First-principles data

| formula | space group | system | theory | remark | surface formation energy [J/m²] |
|---|---|---|---|---|---|
| Ir2Pd2GeSi | P3m1 | (11-20) surface, 4.1 Å film | DFT (LDA) | doubtful: it includes the strain energy of another functional's geometry | 2.23 |
| K2BrI | P4/mmm | (110) surface, 11.9 Å film | PET-OMAD-S+D3(BJ) (machine-learned potential) | - | 0.32 |
| hexagonal TiMoN₂(11-20) | P6₃/mmc, no. 194 | 7.2 Å slab | DFT-r2SCAN | doubtful: it includes the strain energy of another functional's geometry | 2.54 |
| tetragonal Ti₂MnCo(1 1 0) | P4/mmm, no. 123 | 4.2 Å slab | DFT-PBE | - | 2.23 |